{"compound": "gaseous Mn(CF3)(CO)4", "system": "name: tetracarbonyl(trifluoromethyl)manganese", "method": "ωB97X-D3(BJ)", "Hirshfeld charge on the Mn atom [e]": 0.01, "Hirshfeld charge on the trifluoromethyl ligand [e]": -0.20, "least positive Hirshfeld charge on one carbonyl ligand [e]": 0.01, "most positive Hirshfeld charge on one carbonyl ligand [e]": 0.08}
{"compound": "gaseous MnEt(CO)4⁺", "system": "doublet, cation of: tetracarbonyl(ethyl)manganese", "method": "ωB97X-D3(BJ)", "Hirshfeld charge on the Mn atom [e]": 0.10, "Hirshfeld charge on the ethyl ligand [e]": 0.21, "least positive Hirshfeld charge on one carbonyl ligand [e]": 0.16, "most positive Hirshfeld charge on one carbonyl ligand [e]": 0.20, "Hirshfeld spin population on the Mn atom": 0.96, "Hirshfeld spin population on the ethyl ligand": -0.02}